First-principles data

Q: What does HSE06 hybrid DFT give for the H interstitial next to Si-site Be in 4H-SiC (4H polytype, charge 0, spin 1/2, on the quasi-cubic site of Si, about C1 symmetry, nucleus: C with 1 Be at 1.78 Å and 3 Si at 1.85 to 1.87 Å, 3.14 Å from the atom with the most spin)?
A: The principal ¹³C hyperfine value (smallest in size) is 0.08 MHz, the principal ¹³C hyperfine value (middle in size) is -0.20 MHz, the principal ¹³C hyperfine value (largest in size) is 37.9 MHz and the core-polarization part of the isotropic ¹³C hyperfine coupling is -14.4 MHz.

Task: estimate the HSE06 hybrid DFT result for Ge on C's site next to S on C's site in C (Fd-3m) (charge -1, spin 1/2, about Cs symmetry, nucleus: C with 3 C at 1.50 Å and 1 S at 1.97 Å, with the most spin).
Answer: principal ¹³C hyperfine value (smallest in size) 166 MHz, principal ¹³C hyperfine value (middle in size) 168 MHz, principal ¹³C hyperfine value (largest in size) 281 MHz and core-polarization part of the isotropic ¹³C hyperfine coupling -43.9 MHz